{"formula": "Fe7Ir", "sg": "I4/mmm, #139", "case": "neutral V(Fe) (site 3 of 3), 32-atom cell, Ir-rich", "xc": "r²SCAN+rVV10", "E_f [eV]": 2.25}
{"formula": "Nb3Ru", "sg": "Fm-3m, #225", "case": "neutral C(i), 32-atom cell, from the pure elements", "xc": "r²SCAN+rVV10", "E_f [eV]": 0.56}